Simulation summary

crystal & space group & system & method & remark & result \\
\hline
trigonal intermetallic TiTa₃Co₇Cu & P3m1, trigonal & substitutional Ni impurity at the Co site (Ni_Co) (next to 6 Co), site fraction 1/21 & r²SCAN & doubtful & lattice constant a 4.728 Å; lattice constant c 7.962 Å; mean distance from the doped site to its 6 nearest neighbours 2.439 Å; change in volume per atom 0.130 % \\
trigonal ordered Mg₀.₂₅Zn₀.₇₅Te(112̄0) & P3m1, trigonal & 4.3 Å thick film & r2SCAN+rVV10 & - & ionization potential 5.98 eV \\
Pb3S2Se & C2/c & (010) surface, 6.3 Å film & GAM & - & theoretical band gap 0.00 eV \\
orthorhombic GeSi₅ & C222, orthorhombic & neutral Si vacancy defect (Vac_Si) (site 1 of 7), calculated in a cell of 48 atoms & r²SCAN & - & mean outward shift of the defect site's first shell of neighbours -0.240 Å; largest shift of a host atom 0.327 Å \\